DFT results

[r2SCAN molecular dynamics] hydroxylated wurtzite ZnO(0001), with 5.6 bridging OH per nm², recoil ejection of Zn from the surface, kick along the outward normal to the Zn atom, which has 4 Zn-O bonds to the surface and lies 2.37 Å below the highest atom, 1.08 nm² cell at 0 K, one trajectory after a recoil of 12.24 eV: polar emission angle of Zn(OH) on clearing the surface = 11 deg, E_∥ of Zn(OH) as it clears the surface = 0.09 eV, ro-vibrational KE of Zn(OH) upon detachment from the surface = 0.55 eV, kinetic energy in the slab upon escape of the Zn(OH) species = 1.48 eV, largest slab-atom displacement at the moment the ejected Zn(OH) comes clear = 1.85 Å
[r2SCAN molecular dynamics] H-terminated Si(110) (one H per surface Si) after addition of 4.8 HCl per nm², recoil ejection of Cl from the surface, kick along the outward normal to the Cl atom, which has 1 Cl-Si bond to the surface and is outermost, 1.25 nm² cell at 0 K, one trajectory after a recoil of 4.766 eV: polar emission angle of Cl(SiH2) on clearing the surface = 56 deg, E_∥ of Cl(SiH2) as it clears the surface = 0.21 eV, ro-vibrational KE of Cl(SiH2) upon detachment from the surface = 0.78 eV, kinetic energy in the slab upon escape of the Cl(SiH2) species = 0.57 eV, largest slab-atom displacement at the moment the ejected Cl(SiH2) comes clear = 0.69 Å
[r2SCAN molecular dynamics] reconstructed F-terminated amorphous SiO2, recoil ejection of SiF from the surface, kick along the outward normal to the group SiF as a whole, which has 3 Si-O bonds to the surface and whose Si lies 1.22 Å below the highest atom, 1.45 nm² cell at 0 K, one trajectory after a recoil of 23.14 eV (remark: a learned potential made the glass): polar emission angle of SiFO on clearing the surface = 47 deg, E_∥ of SiFO as it clears the surface = 0.97 eV, ro-vibrational KE of SiFO upon detachment from the surface = 1.70 eV, kinetic energy in the slab upon escape of the SiFO species = 5.97 eV, largest slab-atom displacement at the moment the ejected SiFO comes clear = 1.60 Å
[r2SCAN molecular dynamics] clean W(110) surface after addition of 3.5 O/nm², recoil ejection of WO from the surface, kick along the outward normal to the group WO as a whole with ligands that it shared with its neighbours, which has 10 W-W and 2 O-W bonds to the surface and whose W lies 1.15 Å below the highest atom, 0.85 nm² cell at 0 K, one trajectory after a recoil of 11.77 eV: off-normal flight angle at the point of W escape = 42 deg, lateral KE of the ejected W as it comes clear = 0.20 eV, E_k(slab) when the W gets clear of the surface = 0.90 eV, maximum displacement magnitude among slab atoms when the W recoil has just cleared the surface = 0.43 Å